[r2SCAN] amorphous InGaZnO_x (In/Ga/Zn molar ratio 2/1/2), hydroxyl's O at interstitial H (charge -1; with two electrons trapped on metals) (remark: such values missed their lab check; a learned potential made the glass; most sites may ionize in a larger cell; some sites aren't minima in HSE06; most sites include a lasting rearrangement of the glass; most sites are probably less stable than at charge +1): size of the quadrupole coupling C_Q of ¹⁷O (mean over 16 sites) = 5.27 MHz, size of the quadrupole coupling C_Q of ¹⁷O (lowest of 16 sites) = 3.75 MHz, size of the quadrupole coupling C_Q of ¹⁷O (highest of 16 sites) = 6.88 MHz, scatter (1σ) of the size of the quadrupole coupling C_Q of ¹⁷O (over 16 sites) = 1.05 MHz, size of the quadrupole coupling C_Q of ¹⁷O (mean over the 3 sites where it's bonded to 2 In and 1 Zn) = 5.22 MHz, size of the quadrupole coupling C_Q of ¹⁷O (mean over the 3 sites where it's bonded to 1 In and 1 Zn) = 5.50 MHz
[r2SCAN] NiAl (Pm-3m), free-standing 3 nm thick (100) film, 21 atomic layers, both faces Al-terminated, 300 K, current along [010], by projection on atomic spheres: share of the ballistic conductance (layer 1 from the top, Al) = 1.4 %, share of the ballistic conductance (layer 2 from the top, Ni) = 8.4 %, share of the ballistic conductance (layer 3 from the top, Al) = 0.7 %, share of the ballistic conductance (layer 4 from the top, Ni) = 8.1 %, share of the ballistic conductance (layer 5 from the top, Al) = 0.8 %, share of the ballistic conductance (layer 6 from the top, Ni) = 9.3 %
[r²SCAN-D4/SMD//B3LYP-D4] wet-etch step in which aqueous H3O⁺ cleaves the Si-Si bond of the Si cluster model Si(SiH3)2(OH)-SiH3 by acid hydrolysis, microsolvated by 3 additional H2O, c(etchant) = 1 mol/L, direct path without an adduct (remark: this method missed its lab check; the change with temperature is unreliable; probably too high, as the hydronium must stay beside the bond): log10 of the Eyring rate per bond in s⁻¹ (80 °C, 1 mol/L of etchant) = -12.3, log10 of the Eyring rate per bond in s⁻¹ (160 °C, 1 mol/L of etchant) = -9.7
[PW6B95-D3(BJ)//ωB97X-D3(BJ)] gas-phase abstraction Pt(CH3)3Cp + H → Pt(CH2)(CH3)2Cp + H2 (remark: the same calculation in ωB97M-V missed its lab check on activation energies): activation enthalpy at 298 K (from separated reactants, doublet path) = 19.5 kJ/mol
[r2SCAN] single F-for-O substitution in a low-density model of amorphous InGaZnO4 at 5.24 g/cm³, O site, original bond lengths 1.82 Å (Ga), 2.15 Å (In), 2.19 Å (In), Fermi energy at the CBM, relative to ½F2 and ½O2 (remark: a learned potential made the glass; not checked against measurements; one site in one model; in a larger cell the conduction band may take its electrons; includes a lasting rearrangement of the glass): formation energy (charge -1) = 0.52 eV
[LAK on r²SCAN geometries] a-GaZnO (Ga:Zn = 5:1), Ga atom (bonded to 4 O; to 5 O without the defect; 2.27 Å from the defect) at an O vacancy (charge +2; the missing O was bonded to 3 Ga and 1 Zn; nearest metals Ga at 2.1 Å, Ga at 2.3 Å, Ga at 2.8 Å, Zn at 2.9 Å and Ga at 3.1 Å) (remark: such values missed their lab check; a learned potential made the glass; includes a lasting rearrangement of the glass): quadrupole coupling C_Q of ⁷¹Ga = 14.7 MHz
[HISS] one N atom replacing one O atom in amorphous In-Zn oxide (In:Zn atomic ratio 1:5), oxygen position formerly bound to four zinc atoms at 1.93, 1.99, 2.04 and 2.07 Å, Fermi level at the bottom of the conduction band, relative to half a molecule each of N2 and O2 (remark: a learned potential made the glass; not checked against measurements, and a related check on crystals missed; one site in one model): formation energy (charge +1) = 5.43 eV, formation energy (charge -1) = 4.34 eV
[r2SCAN] wurtzite ZnO (P63mc), complex of a Si substitutional on Zn and a Mg substitutional on Zn, charge state +2: Bader charge of O (one atom 1.0 Å from the defect's centre) = -1.54 e, Bader charge of O (one atom 1.9 Å from the defect's centre) = -1.50 e, Bader charge of O (mean over 2 atoms 2.5 Å from the defect's centre) = -1.35 e, Bader charge of Zn (mean over 2 atoms 2.8 Å from the defect's centre) = 1.27 e, Bader charge of O (mean over 2 atoms 2.9 Å from the defect's centre) = -1.49 e, Bader charge of Zn (mean over 2 atoms 2.9 Å from the defect's centre) = 1.27 e
[rev-vdW-DF2] elementary step SiHI3* + * → SiHI2* + I* on Mo(321) (remark: this method missed its lab check; it probably has a faster way to split; no saddle, as the path falls straight to the products; a reactant or product has no intact minimum; further bonds break past the saddle): energy of the proposed path's top relative to the gas-phase reactant = -5.19 eV
[HSE06 ΔSCF on r²SCAN geometries] amorphous InGaZnO_x (In/Ga/Zn molar ratio 2/1/3), O atom (neighbours Zn at 1.94 Å (which has 4 O), Zn at 2.02 Å (4 O), In at 2.05 Å (5 O); 2.37 Å from the defect) at interstitial H (charge -1; as H on metal; nearest metals Zn at 1.6 Å, Zn at 1.9 Å, Zn at 2.1 Å, Zn at 2.3 Å and Zn at 3.0 Å) (remark: not checked against measurements; a learned potential made the glass; usually not the lowest form at this charge; without the cell's charged background, about 0.2 eV higher per unit of positive charge): core-level O 1s binding-energy shift (relative to its element's mean in the defect-free film) = -0.56 eV
[r²SCAN-D4//ωB97X-D3(BJ)] the gas-phase dissociation WCl5(OMe2) → WCl4(OMe2) + Cl (remark: not checked against measurements): bond dissociation energy at 0 K = 2.97 eV
[PBEsol ΔSCF on r²SCAN+rVV10 geometries] bare TiN(100), Si atom (bonded to 3 H and N, and to N of the surface) of intact adsorbed SiH3(NiPr2), coverage 0.86 per nm² (remark: its lab check passed, but had no case like this): core-level Si 2p3/2 binding energy (from the Fermi level, calibrated to one measured line) = 101.47 eV